Simulation summary

LaNb2O6 (space group C2/m), (110) surface, 11.0 Å film by SevenNet-l3i5 (machine-learned potential) → specific surface energy 0.58 J/m2
SnAlS2 (space group No. 166), (11-20) surface, 6.9 Å film by MACE-MPA-0 (machine-learned potential) → specific surface energy 0.28 J/m2
InLaMgSr (space group No. 216), (110) surface, 14.0 Å film by hybrid DFT (HSE06) (remark: doubtful: it includes the strain energy of another functional's geometry) → specific surface energy 0.65 J/m2
AlIn2BSb4 (space group No. 8), (010) surface, 4.3 Å film by PET-OMAD-S (machine-learned potential) → specific surface energy 0.37 J/m2
Sn4AgSe5 (space group No. 87), (110) surface, 13.0 Å film by r²SCAN+SOC (remark: doubtful: it includes the strain energy of another functional's geometry) → specific surface energy 0.26 J/m2
MoCoGa (space group I4mm), (100) surface, 11.0 Å film by DFT (PBEsol) → specific surface energy 2.86 J/m2
Zn6S5Se (space group C2), (100) surface, 11.5 Å film by DFT-LDA (remark: doubtful: it includes the strain energy of another functional's geometry) → specific surface energy 0.63 J/m2
LaPdAuGe2 (space group P4/nmm), (100) surface, 6.6 Å film by PET-MAD-S 1.6 (machine-learned potential) → specific surface energy 1.07 J/m2